First-principles data

compound & space group & case & functional & remark & result \\
\hline
trigonal RhNa$_{2}$O$_{2}$F & P$\bar{3}$m1, #164 & - & PBEsol+DMFT & - & maximum long-time d-shell magnetic moment in the paramagnetic phase 0.035 μB; max. d-shell μ$_{inst}$ 0.997 μB \\
tetragonal Al$_{2}$PtNb & P4/mmm, #123 & - & PBEsol+DMFT & - & maximum long-time d-shell magnetic moment in the paramagnetic phase 0.103 μB; max. d-shell μ$_{inst}$ 1.712 μB; mass enhancement factor 1.081 \\
cubic FeLaCa$_{2}$O$_{6}$ & Fm$\bar{3}$m, #225 & - & PBEsol+DMFT & not the ground state & maximum long-time d-shell magnetic moment in the paramagnetic phase 2.900 μB; max. d-shell μ$_{inst}$ 3.157 μB \\
tetragonal Cr$_{2}$Sr$_{2}$OS$_{2}$F$_{2}$ & I4/mmm, #139 & at p = 12 GPa & PBEsol+DMFT & - & maximum long-time d-shell magnetic moment in the paramagnetic phase 3.770 μB; max. d-shell μ$_{inst}$ 3.853 μB \\
2H-cuprous aluminate & - & - & PBEsol+DMFT & - & maximum long-time d-shell magnetic moment in the paramagnetic phase 0.000 μB; max. d-shell μ$_{inst}$ 0.364 μB \\
Sc2NiAs & Amm2 & -3% biaxial strain in the (001) plane, other dimensions held & PBEsol+DMFT & - & maximum long-time d-shell magnetic moment in the paramagnetic phase 0.053 μB; max. d-shell μ$_{inst}$ 1.017 μB; mass enhancement factor 1.064 \\
cubic AlRu$_{2}$Nb & Fm$\bar{3}$m, #225 & - & PBEsol+DMFT & - & maximum long-time d-shell magnetic moment in the paramagnetic phase 0.041 μB; max. d-shell μ$_{inst}$ 1.649 μB \\
ScNiSi & P-62m & on the lattice of ScNiAl & PBEsol+DMFT & - & maximum long-time d-shell magnetic moment in the paramagnetic phase 0.037 μB; max. d-shell μ$_{inst}$ 1.008 μB; mass enhancement factor 1.105 \\
monoclinic TiZrTe$_{4}$ & P2/m, #10 & - & PBEsol+DMFT & - & maximum long-time d-shell magnetic moment in the paramagnetic phase 0.117 μB; max. d-shell μ$_{inst}$ 1.535 μB; mass enhancement factor 1.097 \\
tetragonal Ru$_{2}$Ta & I4/mmm, #139 & - & PBEsol+DMFT & - & maximum long-time d-shell magnetic moment in the paramagnetic phase 0.101 μB; max. d-shell μ$_{inst}$ 1.577 μB; mass enhancement factor 1.145 \\
cubic SnMoNb$_{6}$ & Pm$\bar{3}$, #200 & - & PBEsol+DMFT & - & maximum long-time d-shell magnetic moment in the paramagnetic phase 0.041 μB; max. d-shell μ$_{inst}$ 1.792 μB; mass enhancement factor 1.107 \\
orthorhombic RuZr$_{3}$ & Immm, #71 & - & PBEsol+DMFT & - & maximum long-time d-shell magnetic moment in the paramagnetic phase 0.000 μB; max. d-shell μ$_{inst}$ 1.487 μB; mass enhancement factor 1.017 \\
K2TiH5 & P4/mmm & on the lattice of K2CrH5 & PBEsol+DMFT & - & maximum long-time d-shell magnetic moment in the paramagnetic phase 0.739 μB; max. d-shell μ$_{inst}$ 1.507 μB; mass enhancement factor 2.439 \\
Y3Co2Pd & P4/mmm & - & PBEsol+DMFT & - & maximum long-time d-shell magnetic moment in the paramagnetic phase 0.517 μB; max. d-shell μ$_{inst}$ 1.506 μB; mass enhancement factor 1.905 \\
ZrCoPtZn & F-43m & on the lattice of ZrCoNiZn & PBEsol+DMFT & - & maximum long-time d-shell magnetic moment in the paramagnetic phase 0.566 μB; max. d-shell μ$_{inst}$ 1.455 μB; mass enhancement factor 1.850 \\
hexagonal V$_{3}$WS$_{8}$ & P$\bar{6}$m2, #187 & with the lattice vectors of WMo$_{3}$S$_{8}$ & PBEsol+DMFT & - & maximum long-time d-shell magnetic moment in the paramagnetic phase 0.477 μB; max. d-shell μ$_{inst}$ 1.808 μB; mass enhancement factor 1.473 \\
trigonal Bi$_{2}$CoO$_{6}$ & P$\bar{3}$1m, #162 & [0001] axis strained by +2.4%, remaining dimensions unchanged & PBEsol+DMFT & - & maximum long-time d-shell magnetic moment in the paramagnetic phase 2.838 μB; max. d-shell μ$_{inst}$ 2.876 μB \\
RhGaS & Pmn21 & +1% uniaxial strain along [010] & PBEsol+DMFT & - & maximum long-time d-shell magnetic moment in the paramagnetic phase 0.000 μB; max. d-shell μ$_{inst}$ 1.216 μB \\
tetragonal SnIn$_{2}$Ni$_{2}$Sb & P$\bar{4}$m2, #115 & - & PBEsol+DMFT & - & maximum long-time d-shell magnetic moment in the paramagnetic phase 0.044 μB; max. d-shell μ$_{inst}$ 0.949 μB; mass enhancement factor 1.118 \\
monoclinic MoWSi$_{2}$ & P2$_{1}$/m, #11 & - & PBEsol+DMFT & - & maximum long-time d-shell magnetic moment in the paramagnetic phase 0.055 μB; max. d-shell μ$_{inst}$ 1.693 μB; mass enhancement factor 1.044 \\
rhombohedral IrTi$_{3}$Ta$_{2}$ & R$\bar{3}$m, #166 & - & PBEsol+DMFT & - & maximum long-time d-shell magnetic moment in the paramagnetic phase 0.111 μB; max. d-shell μ$_{inst}$ 1.611 μB; mass enhancement factor 1.097 \\
tetragonal Ti$_{4}$CN$_{2}$ & I4/mmm, #139 & - & PBEsol+DMFT & - & maximum long-time d-shell magnetic moment in the paramagnetic phase 0.156 μB; max. d-shell μ$_{inst}$ 1.553 μB; mass enhancement factor 1.189 \\
Ti3PbB & Pm-3m & - & PBEsol+DMFT & - & maximum long-time d-shell magnetic moment in the paramagnetic phase 0.221 μB; max. d-shell μ$_{inst}$ 1.633 μB; mass enhancement factor 1.284 \\
tetragonal Al$_{2}$CuPt$_{2}$Ru & P$\bar{4}$m2, #115 & - & PBEsol+DMFT & - & maximum long-time d-shell magnetic moment in the paramagnetic phase 0.404 μB; max. d-shell μ$_{inst}$ 1.641 μB; mass enhancement factor 1.254 \\